Simulation summary

formula & symmetry & case & method & remark & result \\
\hline
Ga₂AlP₃ & Cm & neutral Al interstitial (Alᵢ), 36 atoms per supercell, pure elements as reference & DFT (PBEsol) & - & defect formation energy 3.50 eV \\
La₂SbSe & R3̄m & - & SevenNet-0 (machine-learned potential) & without LO-TO splitting & highest phonon wavenumber at q = 0 (without LO–TO splitting) 130 cm^-1 \\
KLaIn₂Cl₆ & R3 & Br substituting for Cl (Br_Cl) (site 2 of 2), 1/18 substitution & MN15 & - & calculated largest gap near E_F 5.491 eV; calculated energy of the lowest unoccupied state relative to the highest occupied state 5.491 eV \\
LaSnO & P4/nmm & - & DFT (PBEsol) & - & N(E) within ~0.2 eV of E_F 0.235 states/eV per atom \\
Sc₄O & Pm3̄m & neutral missing Sc atom (V_Sc) (12-fold site), supercell size: 35 atoms, chemical potential limit: O-rich & MACE-MPA-0 (machine-learned potential) & - & defect formation energy -0.28 eV \\
Ti6Bi2P & P-62m & (10-10) surface, 12.5 Å film & HSEsol+SOC & doubtful: it includes the strain energy of another functional's geometry & specific surface energy 1.33 J m⁻² \\
MoNi₂Al(1 1 0) surface & P4/mmm & 3.8 Å slab & DFT (PBEsol) & - & workfunction 4.49 eV \\
ScNbSi & I4/mmm & - & hybrid DFT (HSE06) & - & N(E) within ~0.4 eV of E_F 0.710 states/eV per atom \\
Ca₃Y & P4/nmm & neutral missing Ca atom (V_Ca) (site 2 of 3), supercell size: 32 atoms, chemical potential limit: Ca-rich & DFT (r2SCAN) & - & defect formation energy 1.48 eV \\
ZnAl₅S₈ & F4̄3m & P substituting for S (P_S) (next to 3 Al and 1 Zn), 1/32 substitution & WC & - & N(E) within ~0.4 eV of E_F 0.143 states/eV per atom \\
BaPdP & P213 & - & DFT (PBEsol) & - & N(E) within ~0.4 eV of E_F 0.420 states/eV per atom \\
Cs₄H₂FBr & Pmmm & - & DFT (r2SCAN) & - & m_e* 0.69 m0 \\
CdZnS₂(1 0 0) surface & P4̄m2 & 9.8 Å slab & DFT (PBEsol) & - & electron affinity 4.14 eV \\
CrAlF₆ & P3̄1c & neutral missing F atom (V_F), 48 atoms per supercell, pure elements as reference & DFT (PBEsol) & - & defect formation energy 4.97 eV \\
In6P4SbAs & Pm & - & DFT (r2SCAN) & - & mean atomic volume 27.6 Å³/atom \\
U₂PtC₂(1 1 0) surface & I4/mmm & 7.4 Å slab & DFT-LDA & - & magnetization M 0.54 μ_B/atom \\